crystal & symmetry & lab value & theory & HSE06-calculated refractive-index anisotropy Δn & n$_{HSE06}$ \\
\hline
zinc-blende AlP & F-43m & refractive index = 3 (zincblende, at 500 nm) & HSE06, on the structure from r2SCAN, of the electrons alone, at long wavelengths & 0.000 & 2.686 \\